Calculated properties

Ag2InGaS4 in I-4 was studied in HSE06+D3, where its calculated E_g^dir equals 1.93 eV, its calculated E_gap with SO coupling equals 1.92 eV, its density ρ equals 4.92 g/cm^3 and its E_hull (compound itself excluded from the hull) equals 0 meV per atom.